Calculated properties

Within vdW-DF-C09, Cs2LiSb (Cmcm) is found to have a mean electron mass of 0.17 m_e.
Within DFT (PBEsol), Ba3CaS4 (Cmmm) (remark: doubtful) is found to have a mean electron mass of 0.43 m_e.
RbSc₅Te₈ (#12) was studied in SOGGA (remark: doubtful: the gap is so narrow that the bands may be inverted), where its mean electron mass equals 0.50 m_e.
Within r2SCAN meta-GGA, CsSrSbBr₆ (#149) is found to have a mean electron mass of 1.20 m_e.
SnAt2 (P63mc) was studied in TASK, where its mean electron mass equals 0.26 m_e.
Within DFT (PBEsol), Ga₃Al₂P₃Sb₂ (#44) is found to have a mean electron mass of 0.38 m_e.
Bi₃InSe₆ (#36) was studied in SCAN+rVV10 (remark: doubtful), where its mean electron mass equals 0.17 m_e.
Within HISS, NaAg₂AsO₄ (#121) is found to have a mean electron mass of 0.40 m_e.
InAsO4 (I41/amd) was studied in GAM, where its mean electron mass equals 0.25 m_e.
Within r2SCAN meta-GGA, AuGaGeSe₄ (#5) is found to have a mean electron mass of 0.13 m_e.
Within HISS, Cd₅SSe₂Te₂ (#8) is found to have a mean electron mass of 0.13 m_e.
Within EV93, HgVO₃ (#2) is found to have a mean electron mass of 1.61 m_e.
Mg₃Lu₂ScN₃O₃ (#12) was studied in r2SCAN meta-GGA, where its mean electron mass equals 0.25 m_e.
Within HSE06 hybrid DFT, In₃Ga₂As₂Sb₃ (#119) (remark: doubtful: the gap is so narrow that the bands may be inverted) is found to have a mean electron mass of 0.02 m_e.
Within optPBE-vdW, Cu2InAlTe4 (I-42m) is found to have a mean electron mass of 0.05 m_e.
Within r2SCAN+D3(BJ)-ATM, Zn₂GaPN₄ (#31) is found to have a mean electron mass of 0.30 m_e.
Within DFT (PBEsol), BiYO₃ (#33) is found to have a mean electron mass of 1.44 m_e.
Within GAM, Rb₂NbO₃F (#107) (remark: doubtful) is found to have a mean electron mass of 0.46 m_e.
Within HLE16, HfZrTiS6 (Cm) (remark: doubtful) is found to have a mean electron mass of 1.03 m_e.
Ba2Ag2S2Se (C2/m) was studied in HSE06 hybrid DFT, where its mean electron mass equals 0.29 m_e.
BiAl₂BO₆ (#5) was studied in DFT-LDA, where its mean electron mass equals 0.88 m_e.
Within SG4, Ba₂Y₂Te₃SeH₂ (#69) is found to have a mean electron mass of 0.37 m_e.
Within DFT-LDA, CaCdI₄ (#12) is found to have a mean electron mass of 0.30 m_e.
BaAlGaO₄ (#173) was studied in SOGGA11, where its mean electron mass equals 0.48 m_e.